Simulation summary

HfSiO<sub>4</sub> (R-3m), (0001) biaxial strain, ε = -1.5%
functional: DFT (r2SCAN)
remark: doubtful
hole effective mass m<sub>h</sub>* harmonically averaged over directions: 1.971 m_e

LaScB<sub>2</sub>Se<sub>6</sub> (R-3), with the lattice vectors of LaScB<sub>2</sub>S<sub>6</sub>
functional: DFT (r2SCAN)
hole effective mass m<sub>h</sub>* harmonically averaged over directions: 0.453 m_e

sinoite (Si<sub>2</sub>N<sub>2</sub>O), (001) biaxial strain, ε = -0.5%
functional: PBE+D3(BJ)
hole effective mass m<sub>h</sub>* harmonically averaged over directions: 2.556 m_e

NaBiS<sub>2</sub> (I4<sub>1</sub>/amd), (001) biaxial strain, ε = +2%
functional: rVV10
hole effective mass m<sub>h</sub>* harmonically averaged over directions: 0.180 m_e

GeF<sub>2</sub> (P2<sub>1</sub>2<sub>1</sub>2<sub>1</sub>)
functional: DFT-PBE
hole effective mass m<sub>h</sub>* harmonically averaged over directions: 2.455 m_e

Ga<sub>3</sub>PAs<sub>2</sub> (P6<sub>3</sub>mc), (10-10) biaxial strain, ε = -0.8%
functional: DFT-PBE
hole effective mass m<sub>h</sub>* harmonically averaged over directions: 0.108 m_e
energy difference ΔE with respect to the unstrained lattice: 1.391 meV/atom
mean in-plane stress σ<sub>∥</sub> (positive = tensile): -1.209 GPa

NaCl-type SrTe
functional: DFT (LDA)
hole effective mass m<sub>h</sub>* harmonically averaged over directions: 0.311 m_e

HfGe<sub>2</sub>TiO<sub>8</sub> (C2/m), ε<sub>biax</sub> = +2% in the (010) plane, all other strains zero
functional: DFT-PBEsol
hole effective mass m<sub>h</sub>* harmonically averaged over directions: 1.929 m_e
energy difference ΔE with respect to the unstrained lattice: 11.29 meV/atom
mean in-plane stress σ<sub>∥</sub> (positive = tensile): 8.548 GPa

Na<sub>3</sub>H<sub>6</sub>NbO<sub>7</sub> (R3), with the lattice vectors of Na<sub>3</sub>H<sub>6</sub>VO<sub>7</sub>
functional: DFT-PBE
remark: doubtful
hole effective mass m<sub>h</sub>* harmonically averaged over directions: 7.369 m_e

YNbO<sub>4</sub> (P2<sub>1</sub>/c), ε_[001] = +2.4%, uniaxial
functional: revPBE
remark: doubtful: the differences between the cells may be largely numerical noise or rounding
hole effective mass m<sub>h</sub>* harmonically averaged over directions: 6.748 m_e

SiC (Imm2)
functional: DFT-PBE
hole effective mass m<sub>h</sub>* harmonically averaged over directions: 0.413 m_e
expt.: SiC (α, P63mc): hole mass = 1 m_e (weighted average)

Al<sub>2</sub>NP (P-6m2)
functional: rev-vdW-DF2
hole effective mass m<sub>h</sub>* harmonically averaged over directions: 1.311 m_e

Sc<sub>2</sub>In<sub>2</sub>GaN<sub>5</sub> (R3m), (0001) biaxial strain, ε = -0.75%
functional: BLYP
remark: doubtful
hole effective mass m<sub>h</sub>* harmonically averaged over directions: 0.485 m_e

W<sub>3</sub>MoS<sub>8</sub> (Imm2), [100], [010] shear strain component = +2.25%
functional: PBE+D3(BJ)
hole effective mass m<sub>h</sub>* harmonically averaged over directions: 0.656 m_e
energy difference ΔE with respect to the unstrained lattice: 0.588 meV/atom
shearing stress: 0.471 GPa

Ge2ZrHfO6 (Amm2), on the lattice of Ge2ZrTiO6
functional: DFT (r2SCAN)
hole effective mass m<sub>h</sub>* harmonically averaged over directions: 0.760 m_e

Sc2InN3 (Immm)
functional: RPBE
remark: doubtful
hole effective mass m<sub>h</sub>* harmonically averaged over directions: 0.598 m_e

ZrTiO<sub>4</sub> (P-4m2), at a pressure of 2 GPa
functional: RPBE
remark: doubtful
hole effective mass m<sub>h</sub>* harmonically averaged over directions: 1.177 m_e

La<sub>3</sub>Y<sub>3</sub>TaNbSe<sub>14</sub> (P1)
functional: revTPSS
remark: doubtful
hole effective mass m<sub>h</sub>* harmonically averaged over directions: 0.475 m_e

TiSiO<sub>4</sub> (Imm2)
functional: TPSS
remark: doubtful
hole effective mass m<sub>h</sub>* harmonically averaged over directions: 1.804 m_e

Sr2BiTaO6 (Pmm2)
functional: DFT (LDA)
remark: doubtful
hole effective mass m<sub>h</sub>* harmonically averaged over directions: 1.104 m_e

HgZn<sub>5</sub>S<sub>4</sub>Se<sub>2</sub> (Cm), (001) biaxial strain, ε = +0.5%
functional: DFT-PBE
hole effective mass m<sub>h</sub>* harmonically averaged over directions: 0.347 m_e
energy difference ΔE with respect to the unstrained lattice: 0.423 meV/atom
mean in-plane stress σ<sub>∥</sub> (positive = tensile): 0.605 GPa

SrCaO<sub>2</sub> (P-6m2)
functional: GLLB-SC
hole effective mass m<sub>h</sub>* harmonically averaged over directions: 1.054 m_e

ZrO<sub>2</sub> (Pca2<sub>1</sub>), (001) biaxial strain, ε = -3%
functional: r2SCAN+rVV10
remark: doubtful
hole effective mass m<sub>h</sub>* harmonically averaged over directions: 1.545 m_e

ScAlGa<sub>2</sub>O<sub>6</sub> (R3)
functional: AM05
hole effective mass m<sub>h</sub>* harmonically averaged over directions: 2.101 m_e

SnSi2O6 (C2)
functional: rVV10
hole effective mass m<sub>h</sub>* harmonically averaged over directions: 2.900 m_e

HfZr<sub>2</sub>O<sub>6</sub> (P-3m1)
functional: DFT (LDA)
hole effective mass m<sub>h</sub>* harmonically averaged over directions: 0.697 m_e

K2TeBr6 (Fm-3m), at 2 GPa
functional: DFT-PBE
hole effective mass m<sub>h</sub>* harmonically averaged over directions: 1.415 m_e

Sn<sub>4</sub>S<sub>7</sub>Se (Cm), ε_[001] = +2%, uniaxial
functional: DFT (r2SCAN)
hole effective mass m<sub>h</sub>* harmonically averaged over directions: 0.742 m_e

TiSiC2 (P-4m2)
functional: DFT (LDA)
hole effective mass m<sub>h</sub>* harmonically averaged over directions: 1.149 m_e

Sc4Se3Te3 (P2/m)
functional: DFT (LDA)
remark: doubtful: the gap is so narrow that the bands may be inverted
hole effective mass m<sub>h</sub>* harmonically averaged over directions: 0.244 m_e

ScPb<sub>2</sub>SbO<sub>6</sub> (P4/mmm), ε_[110] = -3%, uniaxial
functional: optB88-vdW
hole effective mass m<sub>h</sub>* harmonically averaged over directions: 0.529 m_e

RbAgO (I4/mmm)
functional: DFT-PBE
remark: doubtful
hole effective mass m<sub>h</sub>* harmonically averaged over directions: 3.972 m_e